DFT results

| Formula | Symmetry | Case | Method | Result |
|---|---|---|---|---|
| BiSbO₃ | No. 33 | temperature: 300 | DFT (r2SCAN) | lattice thermal conductivity in its best direction at 300 K by the Boltzmann equation in r2SCAN 1.47 W/(m K); lattice thermal conductivity in its worst direction at 300 K by the Boltzmann equation in r2SCAN 0.67 W/(m K); ratio of the best direction's lattice thermal conductivity to the worst's at 300 K by the Boltzmann equation in r2SCAN 2.18; mean lattice thermal conductivity with one isotope of each element at 300 K by the Boltzmann equation in r2SCAN 1.13 W/(m K); mean width of the phonons, as a share of their frequency, at 300 K by the Boltzmann equation in r2SCAN 4.6 %; share of the lattice thermal conductivity that is tunnelling between modes at 300 K by the Boltzmann equation in r2SCAN 28 % |
| AgBiSeS | No. 36 | - | r2SCAN+D4 | formation energy -0.3 eV/atom |